With r²SCAN+rVV10, we obtain for the reaction In-O + H2O → In-OH + H-O of one molecule with one In-O bond in a-InGaZnO4 (at one 2.27 Å bond picked as typical, with the attacked In bonded to 6 O, and the leaving O to 2 Ga, 1 Zn and 1 In at angles of 95°, 96° and 96° to the bond, in the product) (remark: a learned potential made the glass; other bonds change too; the attacked bond doesn't fully break) a Bader charge of the attacked In of 1.97 e, a Bader charge of the leaving O of -1.34 e, a Bader charge of the molecule's O of -1.27 e and a Bader charge of the transferred H of 0.62 e. With r²SCAN with spin–orbit coupling + Boltzmann transport with a constant mean free path, we obtain for orthorhombic tungsten ditelluride (WTe2) in Pmn2_1, #31 (r²SCAN geometry, a < b < c setting) (remark: the same calculation in r2SCAN missed its lab check; without dispersion, so weakly bound layers or chains may lie too far apart; its Fermi surface is small, so slight doping could change this greatly; so anisotropic that a polycrystal's value can lie far from the mean) an apparent carrier density from the size of the mean Hall coefficient at 295 K of 0.0684 ×10²² cm⁻³ and a Hall mobility at 295 K per nm of mean free path of 2.94 cm²/(V s). With rev-vdW-DF2, we obtain for adsorbed CO2 on Ir(111) with preadsorbed CH at 3.9 per nm² (A = 1.03 nm²) a net Bader charge on the adsorbate of -0.03 e, a work function change on adsorption of 0.01 eV and a highest harmonic wavenumber of the adsorbate of 2329 cm-1. With LAK on r²SCAN geometries, we obtain for an In atom (bonded to 5 O; 3.78 Å from the defect) at an O vacancy holding two H (charge 0; as two H on metals; the missing O was bonded to 4 In; nearest metals In at 1.8 Å, In at 2.4 Å, In at 2.5 Å, In at 3.1 Å and In at 3.7 Å) in amorphous In2O3 (remark: such values missed their lab check, which had only other elements; a learned potential made the glass; the sign means little, as η is near 1) a quadrupole coupling C_Q of ¹¹⁵In of -125 MHz. Calculations on CH2CHCCHCHCHC* + O* → CHCHCCHCHCHC* + OH* on Rh(111) with rev-vdW-DF2 (remark: this method missed its lab check) yield an activation barrier from the separately adsorbed reactants of 1.34 eV. Calculations on the reaction Ru(dmbd)(CO)3 → C9H9O3Ru* + H* (by C-H scission; Ru(dmbd)(CO)3 = tricarbonyl(2,3-dimethylbutadiene)ruthenium) on bare W(110) (1.13 nm² cell) with rev-vdW-DF2//r²SCAN+rVV10 (remark: r2SCAN+rVV10 missed its lab check on barriers) yield an activation barrier (from the adsorbed state) of 0.91 eV and a transition-state energy (relative to the separated reactants) of -4.12 eV. Calculations on Mn at the Σ19 symmetric tilt GB with boundary plane (116) and tilt axis [1-10] in bcc Mo (substituted for Mo, areal solute concentration 3.27 atoms/nm²) with PBEsol + Landauer transport (remark: the same calculation in r2SCAN missed its lab check on pure metals' clean boundaries; what a magnetic solute adds depends strongly on the functional; the functionals differ on the solute's moment; may not be converged; the boundary changed form in its last relaxation; its magnetic state is unsure) yield a specific resistance added to the clean boundary's of -0.161 fΩ m², a specific resistance of 0.659 fΩ m², a mean electron reflection probability of 45.6 % and a Landauer conductance per area of 0.6922 ×10¹⁵ S/m². Calculations on an O atom (bonded to 2 Ga and 1 Zn at 1.81 to 1.94 Å) in amorphous ternary oxide containing gallium and zinc in a mole ratio of 2 to 1 (defect-free, melt-quenched sample 2) with r²SCAN with semicore states (remark: such values missed their lab check; a learned potential made the glass) yield a quadrupole coupling C_Q of ¹⁷O of 5.23 MHz.